Calculated properties

Q: What does HSE06+D3 give for rhombohedral ordered Hg₀.₅Cd₀.₅Te₀.₅S₀.₅ (R3m)?
A: The net magnetic moment is 0.00 μB/atom.

Q: What does r2SCAN give for tetragonal Ba₂BiF₂ (I4/mmm)?
A: The net magnetic moment is 0.00 μB/atom.